First-principles data

We ran LDA on β-GaSe (#194) (+2% biaxial strain in the (0001) plane) and found that its energy relative to the unstrained cell is 6.757 meV/atom and its mean in-plane stress, positive in tension is 2.271 GPa.
When OsSbS (P21/c) (+4.5% uniaxial strain along [100]) is calculated with SevenNet-l3i5 (machine-learned potential), the energy relative to the unstrained cell is 12.69 meV/atom and the uniaxial stress, positive in tension is 4.753 GPa.
We ran PBE on HfSnSi2O8 (#3) (+2% biaxial strain in the (010) plane) and found that its volume is 11.5 Å³ per atom.
When stannite Cu2CdSnSe4 (I-42m) (-0.5% biaxial strain in the (001) plane) is calculated with LDA, the energy relative to the unstrained cell is 0.256 meV/atom and the mean in-plane stress, positive in tension is -0.349 GPa.